{"compound": "LaV3O9", "space_group": "P21/m", "method": "HSE06+D3", "formation energy from the elements [eV/atom]": -2.65}